Calculated properties

At the DFT-PBEsol level, LiAuSb (P4/nmm) (-3% biaxial strain in the (100) plane, other dimensions held) shows a DOS within ~0.2 eV of EF of 0.454 states/eV per atom, an E_strained − E_unstrained of 13.64 meV atom⁻¹ and a half-trace of the in-plane stress tensor (compression negative) of -3.426 GPa.

As measured, unstrained CoNi3 (Fm-3m) has an ordered moment of 1.9 μB (for Co, neutron diffraction). At the WC level, rhombohedral CoNi₃ (R3̄m) (-1% uniaxial strain along [0001]) shows a DOS within ~0.2 eV of EF of 1.218 states/eV per atom, a ⟨vF⟩ of 2.951 10⁵ m/s, a spin polarization near the Fermi level of -72.94 % and a maximum site-projected spin moment of 1.668 Bohr magnetons.

According to DFT-r2SCAN, tetragonal LaMnZn₂ (P4/mmm) has a DOS within ~0.2 eV of EF of 0.724 states/eV per atom, a ⟨vF⟩ of 4.093 10⁵ m/s, a spin polarization near the Fermi level of -5.22 % and a maximum site-projected spin moment of 3.962 Bohr magnetons.

At the TPSS level, Ti4H5 (P-42m) shows a DOS within ~0.2 eV of EF of 0.560 states/eV per atom.

According to WC, rhombohedral CdCuO₂ (R3m) has a DOS within ~0.2 eV of EF of 0.759 states/eV per atom, a ⟨vF⟩ of 2.052 10⁵ m/s and a maximum site-projected spin moment of 0.001 Bohr magnetons.

At the DFT-PBEsol level, FeIr3Ni3Ge (P4mm) (remark: not the ground state) shows a DOS within ~0.2 eV of EF of 1.034 states/eV per atom, a spin polarization near the Fermi level of 1.16 % and a maximum site-projected spin moment of 2.515 Bohr magnetons.

At the DFT (LDA) level, orthorhombic TlBiMo₂O₆ (Pmm2) (-3% biaxial strain in the (100) plane) shows a DOS within ~0.2 eV of EF of 0.317 states/eV per atom.

At the DFT-PBE level, rhombohedral MnCoSn₂O₆ (R3) shows a DOS within ~0.2 eV of EF of 0.621 states/eV per atom, a spin polarization near the Fermi level of 97.05 % and a maximum site-projected spin moment of 4.275 Bohr magnetons.

According to DFT-PBE, WC-type tantalum(III) nitride (+1.5% biaxial strain in the (0001) plane) has a DOS within ~0.2 eV of EF of 0.036 states/eV per atom.

According to RPBE, monoclinic GePb₃C₃Sn (Pm) (+2% biaxial strain in the (100) plane) has a DOS within ~0.2 eV of EF of 0.179 states/eV per atom.

At the DFT-PBE level, rhombohedral KSnS₂ (R3̄m) (+3% uniaxial strain along [0001], other dimensions held) shows a DOS within ~0.2 eV of EF of 0.746 states/eV per atom, a ⟨vF⟩ of 2.494 10⁵ m/s, an E_strained − E_unstrained of 4.642 meV atom⁻¹ and a uniaxial stress (tension positive) of 1.836 GPa.

According to DFT-r2SCAN, hexagonal NaLiBa₆N₂ (P6̄m2) has a DOS within ~0.2 eV of EF of 0.686 states/eV per atom.